Simulation summary

crystal	symmetry	case	theory	remark	result
tetragonal MgLaLuO$_{4}$	I4mm	-	PBEsol	doubtful	harmonic average of the effective mass of holes over crystal directions 1.496 m₀
AgIn	P4/mmm	+3.6% biaxial strain in the (001) plane, other dimensions held	LDA	-	density of states within about 0.2 eV of the Fermi energy 0.361 states/eV per atom; Fermi velocity averaged over the Fermi surface 11.56 10⁵ m/s; strain energy per atom 26.98 meV/atom; mean in-plane normal stress in the tension-positive convention 5.497 GPa